ZnO (P63mc) with Sb on 6.25% of the Zn sites (2.6×10²¹ cm⁻³), periodic array of neutral dopants, at the undoped r2SCAN lattice, site symmetry 1, no spin-orbit coupling; LAK on r²SCAN geometries (remark: the same calculation in HSE06 missed its lab check; another form is close in energy, and other methods may prefer it); computed change in the band gap on doping (between the host-like band edges) 0.679 eV
Si (Fd-3m) with Pb on 1.56% of the Si sites (7.7×10²⁰ cm⁻³), periodic array of neutral dopants, at the undoped r2SCAN lattice, no spin-orbit coupling; HSE06 on r²SCAN geometries (remark: this method missed its lab check); computed change in the band gap on doping (between the host-like band edges) -0.079 eV
R3m phase of InGaZnO4 with silicon impurities occupying 6.25% of the indium lattice sites (7.7×10²⁰ per cm³), host crystal with unmixed Ga and Zn layers at its undoped r2SCAN lattice constants, regularly spaced neutral dopants, without spin-orbit effects; TASK on r²SCAN geometries (remark: the same calculation in HSE06 missed its lab check); computed change in the band gap on doping (between the host-like band edges) -0.107 eV
Ge (Fd-3m) with Tl on 0.781% of the Ge sites (3.4×10²⁰ cm⁻³), periodic array of neutral dopants, at the undoped r2SCAN lattice, no spin-orbit coupling, conduction band edge taken at L; LAK on r²SCAN geometries (remark: the same calculation in HSE06 missed its lab check); computed change in the band gap on doping (between the host-like band edges) -0.097 eV
GaAs (space group F-43m) doped with 6.9×10²⁰ cm⁻³ Cd occupying 3.12% of the Ga sublattice, periodic dopants in the neutral charge state, lattice vectors of the r2SCAN-relaxed undoped host, spin-orbit effects omitted; LAK on r²SCAN geometries (remark: the same calculation in HSE06 missed its lab check); computed change in the band gap on doping (between the host-like band edges) -0.074 eV
tetragonal SnO2 (P42/mnm) with 6.25% of the Sn atoms replaced by As (1.7×10²¹ cm⁻³), periodic dopants in the neutral charge state, lattice vectors of the r2SCAN-relaxed undoped host, spin-orbit effects omitted; LAK on r²SCAN geometries (remark: the same calculation in HSE06 missed its lab check); computed change in the band gap on doping (between the host-like band edges) -0.536 eV
beta-Ga2O3 (C2/m) containing 3.2×10²¹ silicon atoms per cubic centimeter in place of 8.33% of its gallium atoms, neutral dopant in a periodic supercell, site coordinated by 4 O, undoped r2SCAN lattice parameters, without SOC; LAK on r²SCAN geometries (remark: the same calculation in HSE06 missed its lab check); computed change in the band gap on doping (between the host-like band edges) -0.035 eV
InGaZnO4 (R3m) with F on 6.25% of the O sites (3.1×10²¹ cm⁻³), crystal with Ga and Zn in separate layers, periodic array of neutral dopants, site beside 1 Ga and 3 Zn, at the undoped r2SCAN lattice, site symmetry 3m, no spin-orbit coupling; LAK on r²SCAN geometries (remark: the same calculation in HSE06 missed its lab check; another form is close in energy, and other methods may prefer it); computed change in the band gap on doping (between the host-like band edges) 0.102 eV
SiGe (space group F-43m) doped with 8.7×10²⁰ cm⁻³ Al occupying 3.7% of the Ge sublattice, non-SOC calculation, ordered alloy host at its undoped r2SCAN lattice constants, periodic neutral impurity array; TASK on r²SCAN geometries (remark: the same calculation in HSE06 missed its lab check); computed change in the band gap on doping (between the host-like band edges) -0.073 eV
SnO2 (P42/mnm) with H on 3.12% of the O sites (1.7×10²¹ cm⁻³), periodic array of neutral dopants, at the undoped r2SCAN lattice, no spin-orbit coupling; DFT-r2SCAN (remark: the same calculation in HSE06 missed its lab check); computed change in the band gap on doping (between the host-like band edges) 0.412 eV
Si3Ge (P-4m2) with Ga on 12.5% of the Ge sites (1.5×10²¹ cm⁻³), ordered alloy, periodic array of neutral dopants, at the undoped r2SCAN lattice, no spin-orbit coupling; LAK on r²SCAN geometries (remark: the same calculation in HSE06 missed its lab check); computed change in the band gap on doping (between the host-like band edges) -0.071 eV
Tl-doped SiGe (F-43m, 6.25% of Si sites substituted, 1.5×10²¹ cm⁻³), non-SOC calculation, ordered alloy host at its undoped r2SCAN lattice constants, periodic neutral impurity array; HSE06 on r²SCAN geometries (remark: this method missed its lab check); computed change in the band gap on doping (between the host-like band edges) -0.251 eV
3C-SiC (F-43m) with N on 1.56% of the Si sites (7.6×10²⁰ cm⁻³), periodic array of neutral dopants, at the undoped r2SCAN lattice, site symmetry 3m, no spin-orbit coupling; DFT-r2SCAN (remark: not checked against measurements; other states lie between the host-like edges); computed change in the band gap on doping (between the host-like band edges) 0.061 eV
Si3Ge (P-4m2) with Ga on 2.08% of the Ge sites (2.5×10²⁰ cm⁻³), ordered alloy, periodic array of neutral dopants, at the undoped r2SCAN lattice, no spin-orbit coupling; DFT-r2SCAN (remark: the same calculation in HSE06 missed its lab check); computed change in the band gap on doping (between the host-like band edges) -0.033 eV
Ge (Fd-3m) with Si on 1.85% of the Ge sites (8.1×10²⁰ cm⁻³), periodic array of neutral dopants, at the undoped r2SCAN lattice, no spin-orbit coupling, conduction band edge taken at L; TASK on r²SCAN geometries (remark: the same calculation in HSE06 missed its lab check; other states lie between the host-like edges; the band edge that is followed isn't the host's outermost in this method); computed change in the band gap on doping (between the host-like band edges) 0.017 eV
tetragonal SnO2 (P42/mnm) with 4.17% of the Sn atoms replaced by As (1.1×10²¹ cm⁻³), periodic dopants in the neutral charge state, lattice vectors of the r2SCAN-relaxed undoped host, spin-orbit effects omitted; DFT-r2SCAN (remark: the same calculation in HSE06 missed its lab check); computed change in the band gap on doping (between the host-like band edges) -0.333 eV
Te-substituted Si (Fd-3m, dopant site fraction 3.12%, dopant density 1.5×10²¹ cm⁻³), periodic dopants in the neutral charge state, lattice vectors of the r2SCAN-relaxed undoped host, spin-orbit effects omitted; HSE06 on r²SCAN geometries (remark: this method missed its lab check); computed change in the band gap on doping (between the host-like band edges) -0.225 eV
heavily doped InGaZnO4 (R3m) in which 1.4×10²¹ thallium atoms per cm³ replace 11.1% of the gallium atoms, host crystal with unmixed Ga and Zn layers at its undoped r2SCAN lattice constants, regularly spaced neutral dopants, without spin-orbit effects; DFT-r2SCAN (remark: the same calculation in HSE06 missed its lab check); computed change in the band gap on doping (between the host-like band edges) -0.191 eV
3C-SiC (F-43m) with As on 3.12% of the Si sites (1.5×10²¹ cm⁻³), periodic array of neutral dopants, at the undoped r2SCAN lattice, no spin-orbit coupling; HSE06 on r²SCAN geometries (remark: this method missed its lab check); computed change in the band gap on doping (between the host-like band edges) -0.041 eV
Sn-doped Si3Ge (P-4m2, 1.56% of Ge sites substituted, 1.9×10²⁰ cm⁻³), non-SOC calculation, ordered alloy host at its undoped r2SCAN lattice constants, periodic neutral impurity array; DFT-r2SCAN (remark: the same calculation in HSE06 missed its lab check); computed change in the band gap on doping (between the host-like band edges) -0.008 eV
P6_3mc ZnO with a substitutional In_Zn concentration of 5.9×10²⁰ cm⁻³ (1.39% of Zn sites), periodic dopants in the neutral charge state, lattice vectors of the r2SCAN-relaxed undoped host, spin-orbit effects omitted; DFT-r2SCAN (remark: the same calculation in HSE06 missed its lab check); computed change in the band gap on doping (between the host-like band edges) -0.070 eV
SiGe (space group F-43m) doped with 2.2×10²⁰ cm⁻³ In occupying 0.926% of the Ge sublattice, non-SOC calculation, ordered alloy host at its undoped r2SCAN lattice constants, periodic neutral impurity array; LAK on r²SCAN geometries (remark: the same calculation in HSE06 missed its lab check); computed change in the band gap on doping (between the host-like band edges) -0.053 eV
R3m phase of InGaZnO4 with silicon impurities occupying 6.25% of the gallium lattice sites (7.7×10²⁰ per cm³), host crystal with unmixed Ga and Zn layers at its undoped r2SCAN lattice constants, regularly spaced neutral dopants, without spin-orbit effects; TASK on r²SCAN geometries (remark: the same calculation in HSE06 missed its lab check); computed change in the band gap on doping (between the host-like band edges) -0.023 eV
ZnO (P63mc) with Cd on 6.25% of the Zn sites (2.6×10²¹ cm⁻³), periodic array of neutral dopants, at the undoped r2SCAN lattice, no spin-orbit coupling; DFT-r2SCAN (remark: the same calculation in HSE06 missed its lab check); computed change in the band gap on doping (between the host-like band edges) -0.118 eV